{"formula": "amorphous Nb2O5", "case": "reaction Nb-O + H2S → Nb-SH + H-O of one molecule with one Nb-O bond, at one 1.94 Å bond picked as typical, with the attacked Nb bonded to 7 O, and the leaving O to 2 Nb at an angle of 166° to the bond, before the molecule comes", "xc": "r²SCAN+rVV10", "remark": "a learned potential made the glass", "Bader charge of the attacked Nb [e]": 2.83, "Bader charge of the leaving O [e]": -1.12}